Calculated properties

crystal & system & theory & remark & free-surface segregation energy from a substitutional site in bulk Mo (negative if bound) (solute at its most stable site on either fracture surface) [eV] \\
\hline
sigma-9 (221)[1-10] symmetric tilt grain boundary in bcc Mo containing Pt & solute coverage of one atom per 0.89 nm² & DFT-r2SCAN & not checked against measurements & -1.71 \\